{"compound": "fully H-covered Si(111) surface (one terminal H per first-layer Si)", "system": "band of the bend of SiH bonded to three Si (8 modes per cell) at the reacting site before the step Si-H* + MoO2Cl2 → Si-MoO2Cl* + HCl, simulation cell of 1.2 nm²", "method": "DFT-PBEsol", "harmonic vibrational frequency (intensity-weighted average) [cm^-1]": 591}
{"compound": "V_O defect in the interface region of a-HfO2 on a-In3GaZn2O8", "system": "interface 2, depth 1.6 Å into a-In3GaZn2O8, CN(Hf) = 1, CN(In) = 2, CN(Zn) = 1", "method": "TASK", "remark": "one site in one model; one charge is only metastable; the glass itself may hold the carrier; includes a wider rearrangement of the stack; a lower structure may be missing; the same calculation in HSE06 missed its lab check", "thermodynamic charge-state transition energy (+2/0) measured from the valence band top of amorphous In3GaZn2O8 [eV]": 2.39}
{"compound": "cubic Dy2O3", "system": "W in an interstitial position", "method": "DFT-HSE06", "remark": "a lower state may be missing; a further charge may be stable; this method missed its lab check", "highest stable charge q [e]": 6, "lowest stable charge state [e]": 0.00}
{"compound": "wurtzite BeO", "space_group": "P63mc", "system": "F on O's site", "method": "DFT-HSE06", "remark": "the carriers may be the host's own; the host's gap may be too narrow; this method missed its lab check", "transition level ε(-1/+1) measured from the VBM [eV]": 7.78, "transition level ε(-1/+1) measured down from the CBM [eV]": 1.79}
{"compound": "HfZrO4", "space_group": "Pc", "system": "oxygen–hafnium divacancy, polar orthorhombic phase, Hf and Zr in alternate (001) planes, charge -1, spin 1/2, on the O site with 2 Hf and 1 Zr at a mean 2.11 Å, about C1 symmetry, nucleus: Hf with 7 O at 2.06 to 2.25 Å, 3.82 Å from the atom with the most spin", "method": "PBEsol on HSE06 geometries", "remark": "this charge is never the stable one", "N↑ − N↓ in the atom's Voronoi cell [electrons]": 0.004}
{"compound": "gas-phase reaction MoH2Cp2 + Si(NH2)4 → MoH2(NHSi(NH2)3)Cp + CpH", "system": "second reactant: a molecular model of an amino group; surface modeled: silicon nitride", "method": "transition-state theory with Eckart tunneling on ωB97M-V//ωB97X-D3(BJ)", "remark": "not checked against measurements; another of the model's groups binds in the highest saddle, which may lie too low", "log₁₀ of the second-order rate constant (cm³ molecule⁻¹ s⁻¹) in the infinite-pressure limit at 100 °C": -39.3, "log₁₀ of the second-order rate constant (cm³ molecule⁻¹ s⁻¹) in the infinite-pressure limit at 200 °C": -34.3, "log₁₀ of the second-order rate constant (cm³ molecule⁻¹ s⁻¹) in the infinite-pressure limit at 300 °C": -31.0, "log₁₀ of the second-order rate constant (cm³ molecule⁻¹ s⁻¹) in the infinite-pressure limit at 400 °C": -28.7}
{"compound": "β-ZrF4(100)", "system": "reaction Zr(py)* + 4 F* → Zr vacancy + ZrF4(py)(g) (py = pyridine) at a top Zr atom (originally bonded to 6 F), 1.54 nm² cell", "method": "rev-vdW-DF2//r²SCAN+rVV10", "remark": "not checked against measurements", "E_des(etch product) [eV]": 3.10}
{"compound": "Ti-site co-substituted SrTiO3 perovskite (1 Al + 1 Nb, 4-f.u. cell)", "system": "most stable configuration found, fully relaxed, P4/m symmetry, pseudocubic a ≤ b ≤ c", "method": "PBEsol on r²SCAN+rVV10 geometries", "remark": "not checked against measurements", "mean Born dynamical charge of oxygen in the a direction [e]": -2.92, "average Z*_bb(O) [e]": -2.92, "⟨Z*_cc⟩ of O [e]": -2.94}
{"compound": "SiBr2* → SiBr* + Br* on the Si-terminated C54-TiSi2(111) surface", "method": "optB88-vdW//rev-vdW-DF2", "remark": "not checked against measurements", "energy of reaction with all species adsorbed separately [eV]": 0.09}
{"compound": "a-InGaZnO4 (low density, 5.24 g/cc)", "system": "O atom (bonded to 2 In, 1 Ga and 1 Zn at 1.87 to 2.18 Å), defect-free, melt-quenched sample 4", "method": "LAK on r²SCAN geometries", "remark": "such values missed their lab check; a learned potential made the glass; the sign means little, as η is near 1", "¹⁷O quadrupolar coupling constant C_Q [MHz]": 1.86}
{"compound": "free pair of neutral helium and zirconium atoms", "system": "energetically lowest electronic state obtained", "method": "scalar-relativistic r²SCAN", "energy gap between the two lowest electronic configurations found at 0.8 Å [eV]": 0.27, "energy gap between the two lowest electronic configurations found at 0.9 Å [eV]": 0.21, "energy gap between the two lowest electronic configurations found at 1 Å [eV]": 0.08, "energy gap between the two lowest electronic configurations found at 1.1 Å [eV]": 0.06, "energy gap between the two lowest electronic configurations found at 1.2 Å [eV]": 0.18, "energy gap between the two lowest electronic configurations found at 1.3 Å [eV]": 0.29}
{"compound": "rocksalt MgO", "system": "(001) film at 0% biaxial strain, space group Fm-3m, pseudocubic axes a ≤ b, single domain at 0 K and fixed strain", "method": "DFT (LDA)", "remark": "not checked against measurements; r2SCAN+rVV10 misses the rise in permittivity seen in real (Be,Mg)O films", "orientationally averaged static dielectric constant": 9.41, "zero-frequency dielectric constant for E ⊥ film plane": 9.41, "ε_a(0)": 9.41, "static relative permittivity along the b axis": 9.41, "total (ionic + electronic) dielectric constant in the c direction": 9.41}